First-principles data

DD-PBE0 on HSE06 geometries run on monoclinic zirconia (P21/c, no. 14), nearest-neighbor Ca_Zr–Cl_O pair, charge 0, spin 1/2, on the O site with 3 Zr at a mean 2.09 Å, about C1 symmetry, nucleus: Zr with 7 O at 2.07 to 2.29 Å and 1 Cl at 2.87 Å, 2.13 Å from the atom with the most spin (remark: this charge is never the stable one) finished: quadrupole interaction constant eQV_zz/h for zirconium-91 = -24.6 MHz, Voronoi spin population of the atom = -0.011 electrons
RPBE on r2SCAN geometries run on single interstitial Mg atom in a-Ti35Al15N50, relaxed from the largest voids, site-averaged (remark: the same calculation in r2SCAN missed its lab check; a learned potential made the glass; single hops understate the barrier to diffusion) finished: lowest hopping barrier (single jump) = 1.43 eV
r2SCAN+rVV10//rev-vdW-DF2 run on the reaction HCOOH* → COOH* + H* on Ru(0001) precovered with 2.5 acac per nm², 1.59 nm² cell, acac: acetylacetonate (remark: not checked against measurements) finished: Δ_rE for separately adsorbed species = -0.80 eV
r2SCAN on r2SCAN+rVV10 geometries run on a-SiOₓ (x = 1.75, Si40O70 model), reaction Si-O + HBr → Si-Br + H-O of one molecule with one Si-O bond, single site selected for low E_TS, d(Si–O) = 1.65 Å, θ(Si–O–Si) = 135°, attacked Si bonded to 3 O + 1 Si, leaving O to 2 Si (remark: barely checked against measurements; the glass is a bond-switching model; probably about 0.2 eV too low, to judge by coupled cluster on molecules) finished: transition state energy E_TS (referenced to the free gas and pristine glass) = 0.63 eV, activation energy E_a from the lowest-energy pre-reaction state at the bond = 0.47 eV
r2SCAN with HSE06 band edges run on luzonite AlAs4Ga3, S_As, ordered alloy (remark: this method missed its lab check) finished: highest stable charge state = 1 e, lowest stable charge state = 0.00 e
rev-vdW-DF2 run on Sn_4/ML-MoSe2 (ML = monolayer), most stable configuration found, no reaction with the surface (remark: the same calculation in r2SCAN+rVV10 missed its lab check; a much lower form may have been missed; the heaped form may be barely stable, or a saddle; the flat form isn't level) finished: binding energy per atom relative to isolated adatoms (positive = bound) = 1.41 eV, binding energy of one atom to the rest of the adsorbed cluster, relative to an isolated adatom (positive if bound) = 2.14 eV, ΔE of fission into supported clusters of size 2 and 2 = 2.19 eV
r2SCAN ΔSCF on r2SCAN+rVV10 geometries run on pristine β-Si3N4(0001), Si atom (bonded to 3 H and Si; 2.5 Å above the adsorbate-free surface's top heavy atom) of intact adsorbed Si2H6, surface coverage 0.67 nm⁻² (remark: its lab check passed, but had no case like this; the surface is metastable, as it has a lower form; at best metastable, as a reacted form is lower) finished: BE(Si 2p3/2) relative to E_vac of the surface prior to adsorption (single-line experimental calibration) = 106.05 eV, XPS chemical shift of Si 2p3/2 from the substrate component = -0.76 eV, initial-state contribution to the substrate-referenced silicon 2p3/2 binding-energy shift = -0.96 eV, final-state relaxation term in BE(Si 2p3/2) − BE(substrate Si 2p3/2) = 0.20 eV
RPBE run on Σ9 (221)[1-10] symmetric tilt grain boundary in face-centred cubic Cu with Sb replacing Cu at the boundary, GB area per Sb atom 0.39 nm², pulled perpendicular to the GB at 0 K with Poisson contraction suppressed, GBs spaced 12 Å apart in a 80-site bicrystal of minimum transverse size 5.1 Å (remark: not checked against measurements) finished: ideal tensile strength change Δσ_max/σ_max(clean GB) = -14.8 %
rev-vdW-DF2 run on reaction Ru(acac)3* → Ru(acac)2* + acac* on Al-terminated RuAl(100) precovered with 1.9 CH3CH(CH2)CH3 per nm², 1.61 nm² cell, acac: acetylacetonate (remark: this method missed its lab check on clean surfaces' barriers; a lower path may have been missed; no saddle, and the path may rise further) finished: energy barrier of the proposed pathway from the adsorbed reactant = 0.88 eV
r2SCAN meta-GGA run on magnesium oxide (MgO) (Fm-3m, no. 225), nearest-neighbor B_Mg–Sc_Mg pair, defect charge of +2 (remark: such values missed their lab check) finished: initial-state O 1s core-level shift (CLS) in binding energy vs. pristine bulk, mean over 2 atoms 3.7 Å from the defect centre = 0.88 eV, initial-state O 1s BE shift vs. pristine bulk (one atom, 4.4 Å from defect center) = 0.79 eV
ωB97M-V//r2SCAN+rVV10 run on W(NtBu)2(NMe2)2 adsorbed on 4H-SiC(0001), with one H on each top Si atom, molecular adsorbate, areal density 0.64 nm⁻² (remark: not checked against measurements) finished: adsorption energy, defined as E(adsorbate/surface) − E(surface) − E(free adsorbate) = -0.81 eV
r2SCAN-D4//ωB97X-D3(BJ) run on the gas-phase oxidative addition Rh(Me-amd)(CO) + SiH2Cl2 → RhH(Me-amd)(SiHCl2)(CO), Me-amd: N,N'-dimethylacetamidinate (remark: the same calculation in ωB97M-V missed its lab check on transition metals' reaction enthalpies) finished: ΔH_rxn at 298 K = -202.9 kJ/mol
RPBE run on indium phosphide (InP) (F-43m, no. 216), periodically ordered alloy containing 1 B_In per 8 In lattice sites, F-43m In7BP8 cell, zero net charge, (111)[11-2] shear deformation with all other strains free to relax (remark: past the peak, where the crystal may have given way) finished: Cauchy shear stress τ under 26.7% shear deformation = 2.89 GPa
ωB97M-V/SMD//B3LYP-D4 run on aqueous cleavage of the As-O bond of As(OH)2-OAs(OH)2 (a cluster model of the native oxide of a III-V compound of As) by OH⁻, 3 additional explicit H₂O, etchant at 1 mol L⁻¹, associative reaction path (remark: this method missed its lab check; no saddle was found, so a constrained structure stands in for it) finished: ΔE(TS2, As–O cleavage) relative to separated reactants = -26.7 kJ/mol
HSE06-D3(BJ)//r2SCAN+rVV10 with a ωB97M-V cluster correction run on α-cristobalite SiO2(101) with 4.9 OCH3 per nm², etch step (*O)3Si(OCH3) + HF(g) → (*O)3SiF + CH3OH(g) (HF replacing OCH3), supercell cross-section 1.63 nm² (remark: not checked against measurements) finished: E_ads = E(surface + reactant) − E(surface) − E(reactant) = -0.44 eV, ΔE (separated reactants → separated products) = -0.25 eV, relative energy of the adsorbed product state (separated reactants = 0) = -0.61 eV, energy required to desorb the volatile reaction product = 0.36 eV
ωB97M-V/C-PCM//B3LYP-D4 run on aqueous Ge–O cleavage of Ge(OH)3-OH by the HF/H3O⁺ pair, associative route in 1 M pre-associated etchant with 3 extra explicit solvent waters, an alternative to the lowest-lying route located (remark: this method missed its lab check) finished: free energy of activation ΔG_act (25 °C, max. rise from reactants or any prior minimum) = 37.1 kJ/mol
LAK on r2SCAN geometries run on amorphous In-Ga-O with In:Ga = 3:1, In atom (bonded to 5 O; to 6 O without the defect; 2.82 Å from the defect) at an O vacancy (charge +2; the missing O was bonded to 3 In and 1 Ga; nearest metals Ga at 2.0 Å, In at 2.3 Å, In at 2.7 Å, In at 2.8 Å and In at 3.1 Å) (remark: such values missed their lab check, which had only other elements; a learned potential made the glass) finished: indium-115 quadrupolar coupling C_Q = -329 MHz
GGA-PBEsol run on hydroxylated (0001) surface of α-Al2O3 at a bridging OH coverage of 15.3 nm⁻², band of the O-H stretch of hydrogen-bonded OH bonded to two Al (the 3rd highest in wavenumber of 4 such; one mode per cell) at the reacting site after the step O-H* + (O)2HfCl2* → (O)3HfCl* + HCl (earlier: HfCl4 binds at O-H and loses Cl as HCl, then the grafted group loses Cl as HCl to another O-H), supercell cross-section 1.4 nm² (remark: not checked against measurements; the product may have lower forms; rough, from few k-points) finished: IR intensity per cell summed over both in-plane directions = 600 km/mol
HSE06 ΔSCF run on a-HfO2 on a-In3GaZn2O8, In atom (bonded to 4 O at 2.06 to 2.35 Å and 1 In at 2.82 Å; 2.0 Å from the defect's centre; 3.8 Å into the amorphous In3GaZn2O8 from the interface) at an O vacancy (charge 0; 4.0 Å into the amorphous In3GaZn2O8 from the interface) in a stack (remark: atoms' shifts narrowly missed their lab check; one small model of the interface; includes a wider rearrangement of the stack; atoms move off their sites; the defect has rebonded away from its first site) finished: In 3d core-level shift relative to the same atom in the defect-free structure = -0.49 eV
LAK on r2SCAN geometries run on heavily antimony-doped GaAs (F-43m, 1.4×10²¹ dopant atoms/cm³ on 6.25% of the arsenic sites), neutral dopants in a periodic supercell, undoped r2SCAN lattice parameters, without SOC (remark: the same calculation in HSE06 missed its lab check) finished: calculated energy gap change due to doping, between the band edges of host character = -0.016 eV
optB88-vdW//rev-vdW-DF2 run on reaction IrCl3* → IrCl2* + Cl* on Si-terminated IrSi(011) (axes b < a < c) precovered with 3.8 N(CH3)2 per nm², cell cross-section 1.57 nm^2 (remark: the same calculation in rev-vdW-DF2 missed its lab check on clean surfaces' barriers; the layer rearranges into a higher form than its reference, and a lower one may exist; an adsorbed state may be short-lived; it may split as it lands; the saddle has no imaginary mode on a rigid slab; an earlier saddle may be higher) finished: transition-state energy relative to the adsorbed reactant = 0.13 eV
HSE06 on r2SCAN geometries run on amorphous In-Ga-O with In:Ga = 1:2, O atom (bonded to 1 In and 3 Ga; 3.97 Å from the defect) at interstitial H (charge +1; as a hydroxyl; nearest metals Ga at 2.3 Å, Ga at 2.4 Å, In at 2.5 Å, Ga at 3.0 Å and In at 3.0 Å) (remark: such values missed their lab check; a learned potential made the glass) finished: electric quadrupole coupling constant C_Q of the O-17 nucleus = -1.42 MHz
r2SCAN with semicore states run on amorphous Ga-Zn-O with Ga:Zn = 1:5, Zn atom (bonded to 4 O at 1.92 to 2.06 Å), non-defective cell, melt-quench realization 7 (remark: such values missed their lab check; a learned potential made the glass) finished: ⁶⁷Zn quadrupole coupling constant (C_Q) = -12.9 MHz
G0W0@ωB97X-D3(BJ)//ωB97X-D3(BJ) run on gaseous CoS, name: cobalt monosulfide (remark: not checked against measurements) finished: binding energy of occupied level 7, counted from the highest, with levels of like energy grouped = 10.7 eV, binding energy of occupied level 8, counted from the highest, with levels of like energy grouped = 11.5 eV, binding energy of occupied level 9, counted from the highest, with levels of like energy grouped = 12.0 eV, binding energy of occupied level 10, counted from the highest, with levels of like energy grouped = 12.1 eV, binding energy of occupied level 11, counted from the highest, with levels of like energy grouped = 12.4 eV, binding energy of occupied level 12, counted from the highest, with levels of like energy grouped = 19.4 eV